Computed values

At the LDA level, Sc3NiZn2 (P4/mmm) shows a density of states within about 0.2 eV of the Fermi level of 0.781 states/eV per atom.